Zn<sub>2</sub>Mn<sub>4</sub>CN (P-3m1) by r2SCAN → number of electrons in occupied 3d states per Mn atom 5.6, manganese 3d band centre (filled states only, Fermi level at zero) -2.95 eV, number of electrons in occupied 3d states per Zn atom 10, zinc 3d band centre (filled states only, Fermi level at zero) -7.37 eV, number of electrons in occupied 2p states per C atom 3.5, carbon 2p band centre (filled states only, Fermi level at zero) -4.60 eV
Zn<sub>4</sub>CuSc<sub>5</sub> (P4/mmm) by r2SCAN → number of electrons in occupied 3d states per Sc atom 2.1, scandium 3d band centre (filled states only, Fermi level at zero) -1.65 eV, number of electrons in occupied 3d states per Cu atom 9.7, copper 3d band centre (filled states only, Fermi level at zero) -3.34 eV, number of electrons in occupied 3d states per Zn atom 9.9, zinc 3d band centre (filled states only, Fermi level at zero) -7.25 eV
Bi<sub>12</sub>Ni<sub>4</sub>Ba (Im-3) by r2SCAN+rVV10 → number of electrons in occupied 6p states per Bi atom 3.3, bismuth 6p band centre (filled states only, Fermi level at zero) -3.00 eV
GaTi<sub>6</sub>N (R-3) by r2SCAN → number of electrons in occupied 3d states per Ti atom 2.8, titanium 3d band centre (filled states only, Fermi level at zero) -1.32 eV, number of electrons in occupied 4s states per Ga atom 1.2, gallium 4s band centre (filled states only, Fermi level at zero) -6.85 eV, number of electrons in occupied 4p states per Ga atom 2.8, gallium 4p band centre (filled states only, Fermi level at zero) -2.34 eV
W2MoTe2Se4 (P3m1) by r2SCAN+rVV10 → number of electrons in occupied 5p states per Te atom 4.1, centre of gravity of the occupied Te 5p states with respect to the top of the valence band -3.32 eV, number of electrons in occupied 4p states per Se atom 4.2, centre of gravity of the occupied Se 4p states with respect to the top of the valence band -3.92 eV
SnLa<sub>2</sub>Se<sub>4</sub> (C2/m) by r2SCAN+rVV10 → number of electrons in occupied 5d states per La atom 1.7, number of electrons in occupied 4f states per La atom 0.2, centre of gravity of the occupied La 4f states with respect to the top of the valence band -1.53 eV, number of electrons in occupied 5s states per Sn atom 1.9, centre of gravity of the occupied Sn 5s states with respect to the top of the valence band -5.39 eV, number of electrons in occupied 5p states per Sn atom 1.6
Pd<sub>4</sub>Ba<sub>3</sub>As<sub>4</sub> (Pmmm) by r2SCAN → number of electrons in occupied 5p states per Ba atom 6.0, barium 5p band centre (filled states only, Fermi level at zero) -13.30 eV, number of electrons in occupied 4d states per Pd atom 9.4, palladium 4d band centre (filled states only, Fermi level at zero) -2.80 eV, number of electrons in occupied 4s states per As atom 1.7, arsenic 4s band centre (filled states only, Fermi level at zero) -10.92 eV
Co<sub>3</sub>Fe<sub>3</sub>Si<sub>2</sub> (R3m) by r2SCAN → number of electrons in occupied 3d states per Fe atom 6.8, iron 3d band centre (filled states only, Fermi level at zero) -3.04 eV, number of electrons in occupied 3d states per Co atom 7.9, cobalt 3d band centre (filled states only, Fermi level at zero) -2.57 eV, number of electrons in occupied 3p states per Si atom 3.2, silicon 3p band centre (filled states only, Fermi level at zero) -4.96 eV